{"compound": "Mo(110) slab with a p(2×1) array of O adatoms in threefold-coordinated hollows (½ monolayer)", "system": "C atom (bonded to 2 H and C, and to 3 Mo of the surface) of intact adsorbed C2H4, coverage 0.89 per nm²", "method": "RPBE ΔSCF on r²SCAN+rVV10 geometries", "remark": "not checked against measurements; a bond of the surface opens", "C 1s CLS (reference: C bonded to 2 H and C in C2H4 gas, adsorbate-free surface WF added) [eV]": -1.85}
{"compound": "monoclinic ZrO2(-111) hydroxylated to 4.5 bridged OH groups/nm²", "system": "C atom (bonded to O and 2 C, and to O of the surface) of intact adsorbed acetylacetone (enol), coverage 0.75 per nm²", "method": "HSE06 ΔSCF on r²SCAN+rVV10 geometries", "remark": "not checked against measurements; at best metastable, as a reacted form is lower; a bond of the surface opens", "C 1s core-level shift relative to C bonded to O and 2 C in gas-phase Hacac (heavy-atom neighbors at 1.25, 1.43 and 1.50 Å) [eV]": -0.01}
{"compound": "silicon (Si)", "system": "Bi_Si-C_Si, charge +1, atom: C with 3 Si at 1.99 Å and 1 Bi at 2.40 Å, part of the defect", "method": "HSE06 ΔSCF on r²SCAN geometries", "remark": "such values missed their lab check; one k-point can split like atoms by about 0.3 eV", "C 1s core-level shift with respect to C_Si in the 0 charge state [eV]": 0.30}
{"compound": "SiO2(101) (α-cristobalite, single SiOH: 4.9 nm⁻²)", "system": "C atom (in C7H9Ru; bonded to H, 2 C and Ru; one of 4 alike) of the adsorbed product of the step O-H* + Ru(EtCp)(dmpd) → O-Ru(EtCp)* + Hdmpd (dmpd = 2,4-dimethylpentadienyl), coverage 0.61 per nm²", "method": "HSE06 ΔSCF on r²SCAN+rVV10 geometries", "remark": "not checked against measurements; the product may have lower forms", "core-level C 1s binding-energy shift (relative to C bonded to H, 2 C and Ru in gaseous Ru(EtCp)(dmpd), 1.42, 1.43 and 2.20 Å from its heavy neighbours) [eV]": 0.57}
{"compound": "amorphous Al2O3 with 7.2 F per nm²", "system": "C atom (bonded to 3 H and N; one of 6 alike) of intact adsorbed SiH(NMe2)3, coverage 0.90 per nm²", "method": "PBEsol ΔSCF on r²SCAN+rVV10 geometries", "remark": "not checked against measurements; one small patch, and a learned potential made the glass; the surface is metastable, as it has a lower form", "C 1s core-level shift relative to C bonded to 3 H and N in gas-phase SiH(NMe2)3 [eV]": 0.80}
{"compound": "bare Ru(0001)", "system": "C atom (in C8H20N2Si; bonded to 2 H, N and C; one of 4 alike) of reacted SiH2(NEt2)2 (split into C8H20N2Si (on Ru) and 2 × H (on Ru)), coverage 0.63 per nm²", "method": "r²SCAN ΔSCF on r²SCAN+rVV10 geometries", "remark": "not checked against measurements; other products may be lower", "core-level C 1s binding-energy shift (relative to C bonded to 2 H, N and C in gaseous SiH2(NEt2)2, after adding the adsorbate-free surface's work function) [eV]": -0.89, "initial-state part of the C 1s shift (relative to C bonded to 2 H, N and C in gaseous SiH2(NEt2)2, after adding the adsorbate-free surface's work function) [eV]": 1.51, "final-state (screening) part of the C 1s shift (relative to C bonded to 2 H, N and C in gaseous SiH2(NEt2)2, after adding the adsorbate-free surface's work function) [eV]": -2.40}
{"compound": "clean (110) surface of NiAl", "system": "C atom (bonded to O and Cr, and to Ni of the surface; one of 2 alike) of intact adsorbed Cr(CO)6, coverage 1.08 per nm²", "method": "r²SCAN ΔSCF on r²SCAN+rVV10 geometries", "remark": "not checked against measurements; at best metastable, as a reacted form is lower", "C 1s BE shift (adsorbate-free surface WF added, ref. C bound to O and Cr in Cr(CO)6 gas) [eV]": -3.27, "initial-state part of the C 1s shift (relative to C bonded to O and Cr in gaseous Cr(CO)6, after adding the adsorbate-free surface's work function) [eV]": 0.42, "final-state (screening) part of the C 1s shift (relative to C bonded to O and Cr in gaseous Cr(CO)6, after adding the adsorbate-free surface's work function) [eV]": -3.69}
{"compound": "diamond-cubic Ge", "space_group": "Fd-3m", "system": "C on Ge's site next to N on Ge's site, at the measured lattice, charge -1, atom: C with 3 Ge at 1.94 Å, part of the defect", "method": "r²SCAN ΔSCF", "remark": "such values missed their lab check; one k-point can split like atoms by about 0.3 eV", "C 1s core-level shift with respect to C_Ge in the 0 charge state [eV]": -1.81, "initial-state contribution to the C 1s core-level shift relative to substitutional C on the Ge site in charge state 0 [eV]": -1.77, "C 1s XPS shift due to final-state effects (referenced to carbon substituting for germanium in the 0 charge state) [eV]": -0.04}